Calculated properties

BaCaTiSe4 in P21/m
functional: GGA-PBEsol
remark: doubtful
hole mass (harmonic mean over directions): 1.036 m_e

TlKS in Pnma
functional: SCAN
hole mass (harmonic mean over directions): 1.869 m_e
median energy of the optical transitions: 4.478 eV

BeCd3S2Te2 in R3m, no. 160
functional: r²SCAN
hole mass (harmonic mean over directions): 0.315 m_e

Pb4SnSe2Te3 in Imm2, no. 44
functional: r²SCAN
remark: doubtful
hole mass (harmonic mean over directions): 0.109 m_e

Cd3Hg2S4Se in I-4m2, no. 119
functional: r²SCAN+D3(BJ)
hole mass (harmonic mean over directions): 0.212 m_e

NaLa2TlSe3S in Pm
functional: HSE
hole mass (harmonic mean over directions): 0.367 m_e
energy of mixing from NaLa2TlSe4 and NaLa2TlS4 in the P2/m structure: -1.797 meV/atom

La2Hf2O5Se2 in I4/mmm
functional: r²SCAN+rVV10
hole mass (harmonic mean over directions): 0.569 m_e

CdZn4S4Te in C2
functional: r²SCAN
hole mass (harmonic mean over directions): 0.490 m_e

Mg2Nb2O7 in C2/m, no. 12
functional: r²SCAN
hole mass (harmonic mean over directions): 1.530 m_e

RbNa2Au3BiSb in R3m, no. 160
functional: r²SCAN
hole mass (harmonic mean over directions): 0.125 m_e
energy of mixing from RbNa2Au3Bi2 and RbNa2Au3Sb2 in the R-3m structure: 0.955 meV/atom

Mg2Cd4Se5Te in Cm, no. 8
functional: GGA-PBEsol
hole mass (harmonic mean over directions): 0.267 m_e

Mg2Cd2ZnS5 in Cm
functional: r²SCAN
remark: doubtful
hole mass (harmonic mean over directions): 0.571 m_e